| Crystal | System | Functional | Remark | Result |
|---|---|---|---|---|
| amorphous InGaZnO4 with a surface OH density of 6.9 nm⁻² | band of the rock of SiH2 bonded to two O (mixed with the skeletal bend at SiH2 bonded to two O; one mode per cell) at the reacting site after the step O-SiH2(NEt2)* + H2O → O-SiH2(OH)* + HNEt2 (earlier: SiH2(NEt2)2 binds at O-H and loses NEt2 as HNEt2), cell covering 1.2 square nanometres | rev-vdW-DF2 | not checked against measurements; one small patch, and a learned potential made the glass; the product may have lower forms | infrared intensity per cell for polarization perpendicular to the surface 39 km/mol |
| hydroxylated α-Al2O3(0001), with 15.3 bridging OH per nm² | band of the O-H stretch of hydrogen-bonded OH bonded to two Al (one mode per cell) at the reacting site after the step O-H* + RuCp2 → O-Ru(C5H5)* + CpH, 1.4 nm² cell | r2SCAN+rVV10 | not checked against measurements; the product may have lower forms | infrared intensity per cell for polarization perpendicular to the surface 0.1 km/mol |
| amorphous SiO2 with a surface OH density of 4.1 nm⁻² | band of the Si-O stretch of OH bonded to Si (mixed with the bend of OH bonded to Si; motion of the slab's own bonds; the higher in wavenumber of 2 such; one mode per cell) at the reacting site after the step O-H* + SiCl4 → O-SiCl3* + HCl, cell covering 1.5 square nanometres | DFT (PBEsol) | not checked against measurements; one small patch, and a learned potential made the glass; another conformer than in r2SCAN+rVV10; the product may have lower forms; less sure, as it couples to atoms that were held | infrared intensity per cell for polarization perpendicular to the surface 0.0 km/mol |
| otherwise H-terminated Si(110) | band of the symmetric C-H stretch of CH3 bonded to Ge (one mode per cell) at the reacting site before the step CH3* + H* → CH4(g) (at two bonded surface atoms (Ge-CH3 and Ge-H)), cell covering 1.3 square nanometres | r2SCAN+rVV10 | not checked against measurements | infrared intensity per cell for polarization perpendicular to the surface 3.6 km/mol |
| (2×1)-reconstructed Ge(100) surface with each dimer capped by one OH and one H and all OH on the same side of the row | band of the torsion of OH bonded to Ge (the lower in wavenumber of 2 such; one mode per cell) at the reacting site after the step O-H* + SiMe3(NMe2) → O-SiMe3* + HNMe2, cell covering 1.3 square nanometres | rev-vdW-DF2 | not checked against measurements; the product may have lower forms | infrared intensity per cell for polarization perpendicular to the surface 2.4 km/mol |
| β-Si3N4(0001) with 6.0 NH2 and 6.0 NH per nm² | band of the bend of CH bonded to two C and Ru (mixed with the C-C stretch of CH bonded to two C and Ru; the 2nd highest in wavenumber of 4 such; 2 modes per cell) at the reacting site after the step N-H* + RuCp2 → N-Ru(C5H5)* + CpH, 1.5 nm² cell | DFT (PBEsol) | not checked against measurements; the product may have lower forms | infrared intensity per cell for polarization perpendicular to the surface 0.1 km/mol |
| bare monoclinic HfO2(-111) | band of the umbrella of CH3 bonded to Si (2 modes per cell) at the reacting site after the step SiMe2(NMe2)2 → SiMe2(NMe2)* + NMe2*, 1.3 nm² cell | DFT (PBEsol) | not checked against measurements; the product may have lower forms; rough, from few k-points | sum of the two in-plane components of the infrared intensity per cell 71 km/mol |
| bare (0001)-oriented Ru | band of the symmetric Si-C stretch of CH3 bonded to Ru and Si (one mode per cell) at the reacting site before the step Cl* + SiMe3* → SiMe3Cl (earlier: SiMe3Cl dissociates at its bond to Cl), cell covering 1.0 square nanometres | DFT (PBEsol) | not checked against measurements | infrared intensity per cell for polarization perpendicular to the surface 0.7 km/mol |